r2SCAN+rVV10 gives Ge2As2Te5 (P-3m1) a volume of 27.4 Å^3/atom.

r²SCAN predicts that TaRuSi (Cmcm) has a volume of 14.7 Å^3/atom.

r²SCAN gives K2LiF3 (C2/c) a volume of 15.7 Å^3/atom.

GGA-PBEsol gives In2Cu (C2/c) a volume of 19.7 Å^3/atom.